formula; space group; system; method; remark; result
zincblende BN; -; point defect Mg_B, +1 charge state, spin-1, near-C_3v symmetry; r2SCAN on HSE06 geometries; probably depends on the cell's size; "net spin on all the B atoms -0.04 electrons; net spin on all the Mg atoms 0.04 electrons; net spin on all the N atoms 2.01 electrons"
4H-SiC; P6_3mc; B_C–Mg_Si, 4H, charge state 0, S = 1/2, hexagonal Si and quasi-cubic C sites, approximately C1 symmetry; r2SCAN on HSE06 geometries; this charge is never the stable one; "net spin on all the B atoms 0.02 electrons; net spin on all the C atoms 0.92 electrons; net spin on all the Mg atoms 0.04 electrons; net spin on all the Si atoms 0.03 electrons"
cubic diamond (C); -; B_C–Ge_C, charge state 0, total spin 1/2, approximate point group C3v; DD-PBE0 on HSE06 geometries; -; "net spin on all the B atoms 0.28 electrons; net spin on all the C atoms 0.53 electrons; net spin on all the Ge atoms 0.18 electrons"
periclase (MgO); -; B_Mg–H_i, +1 charge state, S = 1/2, symmetry close to Cs; r2SCAN on HSE06 geometries; this charge is never the stable one; "net spin on all the B atoms 0.33 electrons; net spin on all the H atoms 0.26 electrons; net spin on all the Mg atoms 0.03 electrons; net spin on all the O atoms 0.37 electrons"